Computed values

r²SCAN+rVV10 run on amorphous GeSe, reaction Ge-Se + CH3OH → Ge-OCH3 + H-Se of one molecule with one Ge-Se bond, at one 2.41 Å bond picked for a low transition state and for a low product, with the attacked Ge bonded to 1 Se and 3 Ge, and the leaving Se to 2 Ge at an angle of 113° to the bond (remark: this method missed its lab check on reaction energies; a learned potential made the glass; the attacked bond doesn't fully break) finished: ΔrG at 25 °C and gas partial pressures of 1 bar each = 0.86 eV, ΔrG at 400 °C and gas partial pressures of 1 bar each = 1.46 eV, ΔrG at 900 °C and gas partial pressures of 1 bar each = 2.19 eV
r²SCAN+rVV10 run on a-LaAlO₃, reaction Al-O + H2O → Al-OH + H-O of one molecule with one Al-O bond, at one 1.76 Å bond picked for a low transition state and for a low product, with the attacked Al bonded to 4 O, and the leaving O to 2 Al and 1 La at angles of 95° and 121° to the bond (remark: this method missed its lab check on reaction energies; a learned potential made the glass; other bonds change too; the search is unsure in glasses with a metal; the attacked bond doesn't fully break; the energy may include a settling of the glass) finished: ΔrG at 25 °C and gas partial pressures of 1 bar each = -1.08 eV, ΔrG at 400 °C and gas partial pressures of 1 bar each = -0.41 eV, ΔrG at 900 °C and gas partial pressures of 1 bar each = 0.44 eV